DFT results

With r2SCAN+rVV10, we obtain for the reaction HCl(g) → HCl(surface, split or whole) on HCl-dosed SiO2 (101) surface (α-cristobalite, initially 4.9 ≡Si-OH per nm², all single silanols) after adsorption of 2.5 HCl per nm² (in-plane supercell area: 1.63 nm2) (remark: not checked against measurements) an average reaction energy from zero to this coverage of -0.53 eV and a mean reaction energy between 1.2 nm⁻² and this coverage of -0.53 eV.